{"compound": "a-HfO₂ with 6.7 F/nm²", "system": "reaction Hf* + 4 F* + 4 HI(g) → Hf vacancy + HfI4(g) + 4 HF(g) at a top Hf atom (originally bonded to 5 F and 1 O), 1.19 nm² cell", "method": "rev-vdW-DF2//r2SCAN+rVV10", "remark": "r2SCAN+rVV10 missed its lab check on which materials etch; one patch of a glass that a learned potential made; the surface is metastable, as it has a lower form", "overall reaction energy per atom removed [eV]": 4.83}
{"compound": "LaF3(0001)", "system": "reaction La* + 3 F* + 3 Si(CH3)3(OCH3)(g) → La vacancy + La(OCH3)3(g) + 3 SiF(CH3)3(g) at a top La atom (originally bonded to 9 F), 1.33 nm² cell", "method": "rev-vdW-DF2//r2SCAN+rVV10", "remark": "r2SCAN+rVV10 missed its lab check on which materials etch", "overall reaction energy per atom removed [eV]": 5.70}
{"compound": "amorphous AlF3", "system": "reaction Al* + 3 F* + 2 PMe3(g) → Al vacancy + AlF3(PMe3)2(g) at a top Al atom (originally bonded to 5 F), 1.39 nm² cell", "method": "ωB97M-V//r2SCAN+rVV10", "remark": "not checked against measurements; one site of one small amorphous model", "overall reaction energy per atom removed [eV]": 2.08}
{"compound": "periodic bulk crystal of GaF₃", "space_group": "R-3c", "system": "etch reaction GaF3(s) + PMe3(g) → GaF3(PMe3)(g)", "method": "RPBE//r2SCAN+rVV10", "remark": "only r2SCAN+rVV10 has a lab check's verdict", "overall reaction energy per atom removed [eV]": -0.25}